Computed values

ZrGa2Al3, (001)-oriented slab, about 12 Å thick (on the ordered crystal's own axes), with In for the outermost Al / HISS / electronic density of states near the Fermi level (within about 0.2 eV): 0.245 states/eV per atom
tetragonal LaAu4(001) slab (No. 139), 7.2 Å film / PBEsol / electronic density of states near the Fermi level (within about 0.2 eV): 0.434 states/eV per atom